{"formula": "Ba3Ag2Bi4", "sg": "C2/m", "xc": "PET-MAD-S 1.6 (machine-learned potential)", "volume [Å³ per atom]": 35.7}
{"formula": "Al2NP", "sg": "R3m", "case": "under 8 GPa", "xc": "WC", "volume [Å³ per atom]": 14.1}
{"formula": "W3B4", "sg": "Immm", "xc": "MACE-MPA-0 (machine-learned potential)", "volume [Å³ per atom]": 9.7}
{"formula": "Ta8Li", "sg": "I4/mmm", "xc": "DFT-PBEsol", "volume [Å³ per atom]": 17.3}